DFT results

hydroxylated wurtzite ZnO(0001), OH_br density = 5.6 nm⁻² (br = bridging), reaction O-H* + ZrCp(NMe2)3 → O-Zr(C5H5)(NMe2)2* + HNMe2 (first ligand exchange), in-plane supercell area 1.08 nm²
functional: r2SCAN+rVV10
remark: not checked against measurements; the polar slab has an unscreened field
adsorption energy before reaction (negative if bound): -2.37 eV
reaction energy (from the separated reactants to the separated products, at the best site found): -3.23 eV